Computed values

## TaNi3(10-10) surface in P63/mmc, 8.8 Å slab
HSE06 results
DOS near EF (about ±0.2 eV): 0.277 states/eV per atom